Calculations on the RaSr2F6 (1 0 0) surface [I4/mmm, tetragonal] (thickness t = 4.2 Å) with DFT-HSE06 yield a CBM depth below vacuum of 0.92 eV.
Calculations on MgLa2Co2 [Immm] with DFT-r2SCAN yield a formation energy per atom of 0.10 eV per atom.
Calculations on the FrSnAs (10-10) surface [P63mc, hexagonal] (thickness t = 14.6 Å) with DFT-PBEsol yield a computed energy gap of 0.00 eV.
Calculations on the Ta3Mo4 (0001) surface [R-3m, rhombohedral] (thickness t = 19.5 Å) with DFT-HSE06 yield a DOS within ~0.2 eV of E_F of 0.528 states/eV per atom.
Calculations on a (010) film of HfIn2 (about 14 Å thick, with Al for the outermost In) with DFT-PBEsol yield a WF of 4.04 eV.
With DFT-PBEsol, we obtain for Cs2InCrBr6 [Fm-3m, cubic] (remark: not the ground state) a computed largest energy gap near the Fermi level of 0.742 eV and a computed E_LUMO − E_HOMO of 0.742 eV.
Calculations on Sc5HfN4 [C2/m] with SG4 (remark: doubtful: it includes the strain energy of another functional's geometry) yield a formation energy per atom of -1.62 eV per atom.
Calculations on Ti2Ni2Zn3 [R-3m] with HSE12 yield a DOS within ~0.4 eV of E_F of 0.310 states/eV per atom.